[r2SCAN+rVV10] SiF2 adsorbed on a free monolayer of MoS2, coverage 0.72 per nm², intact: shortest Si_ads–S_surf bond distance = 2.74 Å, maximum change in Si–F bond length upon adsorption = 0.012 Å